DFT results

LaMg5Ag4 in P4/mmm / DFT (r2SCAN) / enthalpy of formation: -0.18 eV atom⁻¹
Ti6MoAl5 in Cmmm / DFT (r2SCAN) / enthalpy of formation: -0.36 eV atom⁻¹
Y2Ag3AuAl4 in P-4m2 / DFT (r2SCAN) / enthalpy of formation: -0.44 eV atom⁻¹
SrPdN in P42/mmc / DFT (r2SCAN) / enthalpy of formation: -0.60 eV atom⁻¹
PuFeGeH2 in Cmcm / DFT (r2SCAN) / enthalpy of formation: -0.43 eV atom⁻¹
Hf5Ni2Pt in Ibam / DFT (r2SCAN) / enthalpy of formation: -0.52 eV atom⁻¹
In2Ga6Al in Cmmm / DFT (r2SCAN) / enthalpy of formation: 0.12 eV atom⁻¹
RbTlAs2O6 in C2/c / DFT (r2SCAN) / enthalpy of formation: -1.43 eV atom⁻¹
Sr3As4S9 in Pna21 / DFT (r2SCAN) / enthalpy of formation: -1.05 eV atom⁻¹
NaSrTbCl6 in P-31c / r²SCAN+rVV10 / enthalpy of formation: -2.63 eV atom⁻¹
NbSe4 in P4/mcc / DFT (r2SCAN) / enthalpy of formation: -0.60 eV atom⁻¹
NH4VO2(SO4)·3H2O in P21 / r²SCAN+rVV10 / enthalpy of formation: -1.29 eV atom⁻¹